Cs3TlZn2Br8 [P-3m1] by r2SCAN+rVV10 → convex hull distance ΔE_hull 49 meV atom⁻¹, cohesion energy 2.89 eV/atom, crystal density 4.29 g/cm^3, spin-orbit-corrected formation energy per atom -1.452 eV/atom